First-principles data

When a Ga atom (bonded to 5 O; 3.26 Å from the defect) at interstitial H (charge -1; as a hydroxyl; nearest metals Ga at 2.5 Å, In at 2.7 Å, Ga at 2.7 Å, Ga at 2.9 Å and Ga at 2.9 Å) in amorphous In-Ga oxide (In:Ga = 1:5) is calculated with HSE06 on r²SCAN geometries (remark: such values missed their lab check; a learned potential made the glass; metals trap two of the electrons, and in HSE06 such forms are almost never as stable as charge +1), the quadrupole interaction constant C_Q of the ⁷¹Ga nucleus is 9.2 MHz.
We ran DFT (r2SCAN) on a Ga atom (bonded to 5 O; 3.32 Å from the defect) at an O vacancy (charge +2; the missing O was bonded to 1 In, 2 Ga and 1 Zn; nearest metals In at 2.4 Å, Ga at 2.5 Å, Zn at 2.7 Å, Ga at 2.8 Å and Zn at 3.2 Å) in amorphous In-Ga-Zn oxide (In:Ga:Zn = 1:4:1) (remark: such values missed their lab check; a learned potential made the glass; includes a lasting rearrangement of the glass) and found that its quadrupole interaction constant C_Q of the ⁷¹Ga nucleus is -13.1 MHz and its asymmetry η_Q of the quadrupole coupling tensor is 0.88.
We ran LAK on r²SCAN geometries on a Ga atom (neighbours O at 1.83, 1.85 and 1.90 Å; H at 1.57 Å; nearest metal Ga at 3.04 Å; 1.57 Å from the defect) at an O vacancy holding one H (charge -1; as H on metal; the missing O was bonded to 2 In and 2 Ga; nearest metals In at 1.9 Å, Ga at 1.9 Å, Ga at 2.1 Å, In at 2.6 Å and Ga at 3.5 Å) in amorphous In-Ga-O with In:Ga = 2:1 (remark: such values missed their lab check; a learned potential made the glass; metals trap two of the electrons, and in HSE06 such forms are almost never as stable as charge +1; the sign means little, as η is near 1) and found that its quadrupole interaction constant C_Q of the ⁷¹Ga nucleus is 11.1 MHz and its asymmetry η_Q of the quadrupole coupling tensor is 0.98.
When a Ga atom (bonded to 4 O; 3.60 Å from the defect) at interstitial H (charge -1; as a hydroxyl; nearest metals Zn at 2.4 Å, Zn at 2.5 Å, Ga at 2.6 Å, Ga at 2.8 Å and Zn at 3.0 Å) in amorphous Ga-Zn-O with Ga:Zn = 1:1 is calculated with DFT (r2SCAN) (remark: such values missed their lab check; a learned potential made the glass; metals trap two of the electrons; includes a lasting rearrangement of the glass), the quadrupole interaction constant C_Q of the ⁷¹Ga nucleus is -16.3 MHz and the asymmetry η_Q of the quadrupole coupling tensor is 0.80.
We ran HSE06 on r²SCAN geometries on a Ga atom (bonded to 4 O at 1.80 to 1.98 Å) in amorphous In-Ga-Zn oxide (In:Ga:Zn = 2:1:2) (defect-free, quenched sample 6) (remark: such values missed their lab check; a learned potential made the glass) and found that its quadrupole interaction constant C_Q of the ⁷¹Ga nucleus is 29.9 MHz.
When a Ga atom (bonded to 4 O; 3.47 Å from the defect) at an O vacancy (charge 0; the missing O was bonded to 2 Ga and 1 Zn; nearest metals Zn at 1.5 Å, Ga at 1.9 Å, Ga at 2.4 Å, Ga at 2.9 Å and Zn at 3.2 Å) in amorphous Ga-Zn oxide (Ga:Zn = 1:2) is calculated with DFT (r2SCAN) (remark: such values missed their lab check; a learned potential made the glass; includes a lasting rearrangement of the glass), the quadrupole interaction constant C_Q of the ⁷¹Ga nucleus is -29.3 MHz and the asymmetry η_Q of the quadrupole coupling tensor is 0.85.
We ran HSE06 on r²SCAN geometries on a Ga atom (with a share of the trapped electrons; neighbours O at 1.89, 1.93 and 1.94 Å; nearest metal Zn at 2.36 Å; 2.61 Å from the defect) at interstitial H (charge -1; as a hydroxyl; nearest metals Zn at 2.4 Å, Ga at 2.4 Å, Ga at 2.6 Å, Ga at 2.8 Å and Zn at 3.1 Å) in amorphous In-Ga-Zn oxide (In:Ga:Zn = 1:3:6) (remark: such values missed their lab check; a learned potential made the glass; metals trap two of the electrons, and in HSE06 such forms are almost never as stable as charge +1) and found that its quadrupole interaction constant C_Q of the ⁷¹Ga nucleus is -28.0 MHz and its asymmetry η_Q of the quadrupole coupling tensor is 0.17.
We ran HSE06 on r²SCAN geometries on a Ga atom (neighbours O at 1.83, 1.83, 1.87 and 1.90 Å; nearest metal Ga at 2.89 Å; 3.46 Å from the defect) at interstitial H (charge +1; as a hydroxyl; nearest metals Ga at 2.3 Å, Ga at 2.4 Å, Ga at 2.6 Å, Zn at 2.6 Å and Ga at 3.1 Å) in amorphous Ga-Zn-O with Ga:Zn = 5:1 (remark: such values missed their lab check; a learned potential made the glass) and found that its quadrupole interaction constant C_Q of the ⁷¹Ga nucleus is 24.9 MHz and its asymmetry η_Q of the quadrupole coupling tensor is 0.54.
When a Ga atom (bonded to 4 O; 3.93 Å from the defect) at an O vacancy holding one H (charge -1; as H on metal; the missing O was bonded to 2 In and 2 Ga; nearest metals In at 1.8 Å, Ga at 2.0 Å, In at 2.1 Å, Ga at 2.5 Å and Ga at 3.7 Å) in amorphous In-Ga-O with In:Ga = 1:2 is calculated with DFT (r2SCAN) (remark: such values missed their lab check; a learned potential made the glass; metals trap two of the electrons, and in HSE06 such forms are almost never as stable as charge +1; the sign means little, as η is near 1), the quadrupole interaction constant C_Q of the ⁷¹Ga nucleus is 26.0 MHz and the asymmetry η_Q of the quadrupole coupling tensor is 0.99.
When a Ga atom (bonded to 4 O at 1.81 to 1.92 Å) in amorphous In-Ga-Zn oxide (In:Ga:Zn = 1:3:2) (defect-free, quenched sample 8) is calculated with DFT (r2SCAN) (remark: such values missed their lab check; a learned potential made the glass), the quadrupole interaction constant C_Q of the ⁷¹Ga nucleus is 13.2 MHz and the asymmetry η_Q of the quadrupole coupling tensor is 0.27.
We ran HSE06 on r²SCAN geometries on a Ga atom (bonded to 4 O; 2.84 Å from the defect) at an O vacancy holding two H (charge 0; as two H on metals; the missing O was bonded to 1 In, 1 Ga and 1 Zn; nearest metals Ga at 1.8 Å, Zn at 1.9 Å, In at 2.2 Å, Ga at 3.2 Å and Ga at 3.5 Å) in amorphous mixed oxide of indium, gallium and zinc in the atomic proportions 3:2:1 (remark: such values missed their lab check; a learned potential made the glass) and found that its quadrupole interaction constant C_Q of the ⁷¹Ga nucleus is 21.1 MHz.
When a Ga atom (bonded to 4 O at 1.80 to 1.85 Å) in amorphous In-Ga-Zn oxide (In:Ga:Zn = 1:2:1) (defect-free, quenched sample 5) is calculated with HSE06 on r²SCAN geometries (remark: such values missed their lab check; a learned potential made the glass; the sign means little, as η is near 1), the quadrupole interaction constant C_Q of the ⁷¹Ga nucleus is 6.7 MHz.
We ran LAK on r²SCAN geometries on a Ga atom (bonded to 4 O; 3.71 Å from the defect) at interstitial H (charge -1; as a hydroxyl; nearest metals Zn at 2.3 Å, Ga at 2.4 Å, Ga at 2.5 Å, Ga at 2.7 Å and Ga at 2.8 Å) in amorphous Ga-Zn-O with Ga:Zn = 2:1 (remark: such values missed their lab check; a learned potential made the glass; metals trap two of the electrons; includes a lasting rearrangement of the glass) and found that its quadrupole interaction constant C_Q of the ⁷¹Ga nucleus is 22.1 MHz.
When a Ga atom (bonded to 4 O and 1 H; to 6 O without the defect; 1.90 Å from the defect) at an O vacancy with one H 2.4 Å away (charge -1; as H on metal; the missing O was bonded to 4 Ga; the metals nearest to the vacant site are Ga at 1.2 Å, Ga at 1.5 Å, Ga at 3.2 Å, Ga at 3.4 Å and Ga at 3.4 Å) in amorphous Ga2O3 is calculated with DFT (r2SCAN) (remark: such values missed their lab check; a learned potential made the glass; metals trap two of the electrons; the sign means little, as η is near 1), the quadrupole interaction constant C_Q of the ⁷¹Ga nucleus is -18.7 MHz and the asymmetry η_Q of the quadrupole coupling tensor is 0.92.
When a Ga atom (bonded to 5 O; to 4 O without the defect; 2.43 Å from the defect) at interstitial H (charge +1; as a hydroxyl; nearest metals Ga at 2.4 Å, In at 2.6 Å, Zn at 2.9 Å, In at 3.1 Å and In at 3.2 Å) in amorphous In-Ga-Zn oxide (In:Ga:Zn = 5:1:6) is calculated with DFT (r2SCAN) (remark: such values missed their lab check; a learned potential made the glass), the quadrupole interaction constant C_Q of the ⁷¹Ga nucleus is -20.1 MHz and the asymmetry η_Q of the quadrupole coupling tensor is 0.56.
When a Ga atom (bonded to 4 O at 1.82 to 1.89 Å) in amorphous mixed oxide of indium, gallium and zinc in the atomic proportions 10:1:1 (defect-free quenched configuration #5) is calculated with HSE06 on r²SCAN geometries (remark: such values missed their lab check; a learned potential made the glass), the quadrupole interaction constant C_Q of the ⁷¹Ga nucleus is -19.1 MHz.
When a Ga atom (bonded to 5 O at 1.83 to 2.10 Å) in amorphous In-Ga-Zn oxide (In:Ga:Zn = 2:3:1) (defect-free, quenched sample 8) is calculated with HSE06 on r²SCAN geometries (remark: such values missed their lab check; a learned potential made the glass), the quadrupole interaction constant C_Q of the ⁷¹Ga nucleus is -26.7 MHz.
We ran DFT (r2SCAN) on a Ga atom (bonded to 4 O at 1.79 to 1.89 Å) in amorphous In-Ga-O with In:Ga = 3:1 (defect-free quenched configuration #5) (remark: such values missed their lab check; a learned potential made the glass) and found that its quadrupole interaction constant C_Q of the ⁷¹Ga nucleus is -14.5 MHz and its asymmetry η_Q of the quadrupole coupling tensor is 0.67.
We ran DFT (r2SCAN) on a Ga atom (bonded to 4 O; 2.99 Å from the defect) at an O vacancy (charge +2; the missing O was bonded to 1 In and 2 Ga; nearest metals Ga at 2.0 Å, In at 2.1 Å, In at 2.8 Å, Ga at 3.0 Å and Ga at 3.1 Å) in a-InGaZnO4 (cooling rate 270 K/ps) (remark: such values missed their lab check; a learned potential made the glass; the sign means little, as η is near 1) and found that its quadrupole interaction constant C_Q of the ⁷¹Ga nucleus is 18.5 MHz and its asymmetry η_Q of the quadrupole coupling tensor is 0.96.
We ran HSE06 on r²SCAN geometries on a Ga atom (bonded to 4 O; 3.98 Å from the defect) at interstitial H (charge -1; as H on metal; nearest metals In at 1.9 Å, In at 2.0 Å, In at 3.0 Å, Zn at 3.5 Å and Zn at 3.6 Å) in amorphous mixed oxide of indium, gallium and zinc in the atomic proportions 2:1:3 (remark: such values missed their lab check; a learned potential made the glass; usually not the lowest form at this charge; includes a lasting rearrangement of the glass) and found that its quadrupole interaction constant C_Q of the ⁷¹Ga nucleus is -13.7 MHz.
When a Ga atom (bonded to 4 O and 1 H; to 5 O without the defect; 1.92 Å from the defect) at an O vacancy holding two H (charge 0; as two H on metals; the missing O was bonded to 2 In and 2 Ga; nearest metals Ga at 2.2 Å, Ga at 2.2 Å, In at 2.3 Å, In at 2.8 Å and In at 3.4 Å) in amorphous In-Ga-O with In:Ga = 1:1 is calculated with LAK on r²SCAN geometries (remark: such values missed their lab check; a learned potential made the glass), the quadrupole interaction constant C_Q of the ⁷¹Ga nucleus is 16.9 MHz.
When a Ga atom (bonded to 4 O; 3.79 Å from the defect) at an O vacancy with one H 4.0 Å away (charge -1; as H on metal; the missing O was bonded to 4 In; the metals nearest to the vacant site are In at 1.7 Å, In at 1.9 Å, In at 2.0 Å, Zn at 3.7 Å and Ga at 3.8 Å) in amorphous mixed oxide of indium, gallium and zinc in the atomic proportions 4:1:1 is calculated with LAK on r²SCAN geometries (remark: such values missed their lab check; a learned potential made the glass; metals trap two of the electrons, and in HSE06 such forms are almost never as stable as charge +1), the quadrupole interaction constant C_Q of the ⁷¹Ga nucleus is 11.3 MHz.
We ran DFT (r2SCAN) on a Ga atom (bonded to 4 O at 1.82 to 1.89 Å) (the lower in coupling of 2 such) in amorphous Ga-Zn oxide (Ga:Zn = 1:5) (defect-free, quenched sample 7) (remark: such values missed their lab check; a learned potential made the glass) and found that its quadrupole interaction constant C_Q of the ⁷¹Ga nucleus is 11.8 MHz and its asymmetry η_Q of the quadrupole coupling tensor is 0.42.